Simulation summary

An O atom (of a hydroxyl; neighbours Ga at 2.04 Å (which has 5 O), In at 2.26 Å (5 O), In at 2.42 Å (6 O); H at 0.976 Å; 0.98 Å from the defect) at interstitial H (charge +1; as a hydroxyl; nearest metals Ga at 2.5 Å, In at 2.8 Å, In at 2.9 Å, In at 3.0 Å and In at 3.0 Å) in a-InGaZnO$_4$ at a low density of 4.75 g/cm³ was studied in r²SCAN (remark: such values missed their lab check; a learned potential made the glass; includes a lasting rearrangement of the glass), where its quadrupole coupling C_Q of ¹⁷O equals -5.41 MHz and its field-gradient asymmetry η equals 0.44.